CpNi(allyl) + SiCl(CH3)3 → CpNiCl + Si(CH2CHCH2)(CH3)3 exchange in the gas phase by PW6B95-D3(BJ)//ωB97X-D3(BJ) (remark: not checked against measurements; DFT didn't confirm the whole path; part of the path wasn't followed, so the barrier may be higher) -> transition-state enthalpy at 298 K (relative to the separated reactants, singlet path) 141.1 kJ/mol
gas-phase ligand exchange Pt(CH3)3Cp + Zn(C2H5)2 → Pt(C2H5)(CH3)2Cp + Zn(C2H5)(CH3) by PW6B95-D3(BJ)//ωB97X-D3(BJ) (remark: not checked against measurements; DFT didn't confirm the whole path; part of the path wasn't followed, so the barrier may be higher) -> transition-state enthalpy at 298 K (relative to the separated reactants, singlet path, step 2 of 2) 99.3 kJ/mol
bimolecular gas-phase exchange MoBr4 + Al(CH3)3 → Mo(CH3)Br3 + Al(CH3)2Br by r²SCAN-D4//ωB97X-D3(BJ) (ωB97X-V for some structures) (remark: not checked against measurements; one step's saddle wasn't found in DFT) -> transition-state enthalpy at 298 K (relative to the separated reactants, triplet path, step 2 of 2) -67.0 kJ/mol
oxidative addition reaction IrCl3 + CH4 → IrH(CH3)Cl3 in the gas phase by CCSD(T)//ωB97X-D3(BJ) (remark: the same calculation in ωB97M-V missed its lab check on activation energies; part of the path wasn't followed, so the barrier may be higher; strong spin-orbit coupling is left out; its basis overbinds saddles with such heavy atoms, so the barrier is probably too low) -> transition-state enthalpy at 298 K (relative to the separated reactants, triplet path) 26.0 kJ/mol
the gas-phase ligand exchange HfI4 + TiCl4 → HfClI3 + TiCl3I by r²SCAN-D4//ωB97X-D3(BJ) (remark: not checked against measurements; a lower saddle may exist) -> transition-state enthalpy at 298 K (relative to the separated reactants, singlet path, step 1 of 2) -2.8 kJ/mol
gas-phase reaction Ru(cyclo[CHCHCHCHN])(EtCp) + Si(NH2)4 → Ru(cyclo[CHCHCHCHN])(NH2) + Si(NH2)3(cyclo[C(CH2CH3)CHCHCHCH]), second reactant: a molecular model of an amino group; surface modeled: silicon nitride by PBE0-D3(BJ)//ωB97X-D3(BJ) (remark: not checked against measurements) -> transition-state enthalpy at 298 K (relative to the separated reactants, singlet path, step 2 of 2) 223.5 kJ/mol
oxidative addition reaction IrCl3 + SiH2Cl2 → IrH(SiHCl2)Cl3 in the gas phase by r²SCAN-D4//ωB97X-D3(BJ) (remark: the same calculation in ωB97M-V missed its lab check on activation energies; strong spin-orbit coupling is left out) -> transition-state enthalpy at 298 K (relative to the separated reactants, triplet path, step 1 of 2) -29.6 kJ/mol
bimolecular gas-phase exchange TaI5 + TiCl4 → TaClI4 + TiCl3I by PW6B95-D3(BJ)//ωB97X-D3(BJ) (remark: not checked against measurements) -> transition-state enthalpy at 298 K (relative to the separated reactants, singlet path, step 2 of 2) -31.6 kJ/mol
the gas-phase oxidative addition Ru(acac)2(CO) + HI → RuH(acac)2I(CO), acac: acetylacetonate by PW6B95-D3(BJ)//ωB97X-D3(BJ) (remark: the same calculation in ωB97M-V missed its lab check on activation energies) -> transition-state enthalpy at 298 K (relative to the separated reactants, singlet path, step 1 of 2) -24.2 kJ/mol